Compound	Space group	Method	Result
La$_{2}$Pd$_{2}$RhScSn$_{3}$	Amm2	r²SCAN	interband ε2 (3 eV) 15; interband ε2 (5 eV) 8.6
AlCuPd$_{2}$	P4/mmm	r²SCAN	interband ε2 (3 eV) 9.4; interband ε2 (5 eV) 5.2
Ge$_{3}$NiPt$_{2}$	C2/m	r²SCAN	interband ε2 (0.5 eV) 79; interband ε2 (0.75 eV) 39; interband ε2 (1 eV) 27; interband ε2 (1.25 eV) 23; interband ε2 (1.5 eV) 19; interband ε2 (2 eV) 15
ScSiZn$_{2}$	P4/mmm	r²SCAN	interband ε2 (0.5 eV) 18; interband ε2 (0.75 eV) 18; interband ε2 (1 eV) 18; interband ε2 (1.25 eV) 18; interband ε2 (1.5 eV) 22; interband ε2 (2 eV) 32
Mo$_{4}$Nb$_{5}$Ta	P4/mmm	r²SCAN	interband ε2 (3 eV) 20; interband ε2 (5 eV) 21
MgCoSn3	C2/m	r²SCAN	interband ε2 (0.5 eV) 67; interband ε2 (0.75 eV) 48; interband ε2 (1 eV) 41; interband ε2 (1.25 eV) 33; interband ε2 (1.5 eV) 31; interband ε2 (2 eV) 31
Pd3Bi2P	Cmcm	r²SCAN	interband ε2 (3 eV) 12; interband ε2 (5 eV) 7.4
Si$_{2}$Zr	Pnma	r²SCAN	interband ε2 (0.5 eV) 52; interband ε2 (0.75 eV) 44; interband ε2 (1 eV) 38; interband ε2 (1.25 eV) 33; interband ε2 (1.5 eV) 29; interband ε2 (2 eV) 23
GeMnRuTi	I$\bar{4}$m2	r²SCAN	interband ε2 (0.5 eV) 59; interband ε2 (0.75 eV) 41; interband ε2 (1 eV) 35; interband ε2 (1.25 eV) 29; interband ε2 (1.5 eV) 25; interband ε2 (2 eV) 23
AlCr$_{5}$	Cmmm	r²SCAN	interband ε2 (3 eV) 23; interband ε2 (5 eV) 11
BaPdZn2Ga	P4/mmm	r²SCAN	interband ε2 (0.5 eV) 8.8; interband ε2 (0.75 eV) 12; interband ε2 (1 eV) 16; interband ε2 (1.25 eV) 15; interband ε2 (1.5 eV) 17; interband ε2 (2 eV) 23
Cu$_{3}$Rh$_{2}$Sc$_{4}$	C2/m	r²SCAN	interband ε2 (3 eV) 11; interband ε2 (5 eV) 11
CuMg$_{2}$Pd$_{4}$Sb	R$\bar{3}$m	r²SCAN	interband ε2 (0.5 eV) 65; interband ε2 (0.75 eV) 58; interband ε2 (1 eV) 31; interband ε2 (1.25 eV) 18; interband ε2 (1.5 eV) 16; interband ε2 (2 eV) 12
AgZr$_{2}$	I4/mmm	r²SCAN	interband ε2 (3 eV) 14; interband ε2 (5 eV) 6.2
FePZr	P4/nmm	r²SCAN	interband ε2 (0.5 eV) 56; interband ε2 (0.75 eV) 52; interband ε2 (1 eV) 46; interband ε2 (1.25 eV) 38; interband ε2 (1.5 eV) 30; interband ε2 (2 eV) 19
Ni$_{4}$P$_{2}$Y	P4$_{2}$/mnm	r²SCAN	interband ε2 (3 eV) 9.7; interband ε2 (5 eV) 8.1
Y2IrPtGa4	Amm2	r²SCAN	interband ε2 (0.5 eV) 41; interband ε2 (0.75 eV) 26; interband ε2 (1 eV) 19; interband ε2 (1.25 eV) 19; interband ε2 (1.5 eV) 18; interband ε2 (2 eV) 21
GaIr$_{2}$Li$_{6}$	R$\bar{3}$m	r²SCAN	interband ε2 (3 eV) 9.9; interband ε2 (5 eV) 2.8
ScCu3	R-3m	r²SCAN	interband ε2 (0.5 eV) 118; interband ε2 (0.75 eV) 44; interband ε2 (1 eV) 32; interband ε2 (1.25 eV) 25; interband ε2 (1.5 eV) 16; interband ε2 (2 eV) 13
BiMgPd$_{6}$	P4/mmm	r²SCAN	interband ε2 (0.5 eV) 31; interband ε2 (0.75 eV) 32; interband ε2 (1 eV) 40; interband ε2 (1.25 eV) 44; interband ε2 (1.5 eV) 40; interband ε2 (2 eV) 27
Ag$_{5}$BaSn$_{2}$	Immm	r²SCAN	interband ε2 (0.5 eV) 59; interband ε2 (0.75 eV) 26; interband ε2 (1 eV) 19; interband ε2 (1.25 eV) 20; interband ε2 (1.5 eV) 20; interband ε2 (2 eV) 15
CGeTiV	P6$_{3}$mc	r²SCAN	interband ε2 (3 eV) 15; interband ε2 (5 eV) 15
LaMgPdSn$_{2}$	I$\bar{4}$m2	r²SCAN	interband ε2 (0.5 eV) 9.6; interband ε2 (0.75 eV) 27; interband ε2 (1 eV) 46; interband ε2 (1.25 eV) 22; interband ε2 (1.5 eV) 20; interband ε2 (2 eV) 17
MoP	Pnma	r²SCAN	interband ε2 (3 eV) 15; interband ε2 (5 eV) 13
Ca$_{5}$Mg$_{2}$	R$\bar{3}$m	r²SCAN	interband ε2 (3 eV) 3.2; interband ε2 (5 eV) 2.8
CuGa$_{3}$Rh$_{4}$	R$\bar{3}$m	r²SCAN	interband ε2 (0.5 eV) 23; interband ε2 (0.75 eV) 21; interband ε2 (1 eV) 23; interband ε2 (1.25 eV) 22; interband ε2 (1.5 eV) 20; interband ε2 (2 eV) 16
Ru5ZnSi4	P4/mmm	r²SCAN	interband ε2 (0.5 eV) 34; interband ε2 (0.75 eV) 17; interband ε2 (1 eV) 30; interband ε2 (1.25 eV) 15; interband ε2 (1.5 eV) 12; interband ε2 (2 eV) 9.2
CuLaPt	P$\bar{6}$m2	r²SCAN	interband ε2 (3 eV) 14; interband ε2 (5 eV) 6.9
InLa$_{2}$Ni$_{4}$Sn$_{3}$	P$\bar{4}$m2	r²SCAN	interband ε2 (0.5 eV) 61; interband ε2 (0.75 eV) 26; interband ε2 (1 eV) 21; interband ε2 (1.25 eV) 16; interband ε2 (1.5 eV) 15; interband ε2 (2 eV) 12
Al$_{8}$Co$_{2}$Yb	Pbam	r²SCAN	interband ε2 (0.5 eV) 54; interband ε2 (0.75 eV) 38; interband ε2 (1 eV) 32; interband ε2 (1.25 eV) 32; interband ε2 (1.5 eV) 29; interband ε2 (2 eV) 25
NiP$_{2}$Si$_{3}$	P1	r²SCAN	interband ε2 (3 eV) 22; interband ε2 (5 eV) 16
Cu$_{2}$HfSn$_{2}$Y	P$\bar{3}$m1	r²SCAN	interband ε2 (3 eV) 13; interband ε2 (5 eV) 11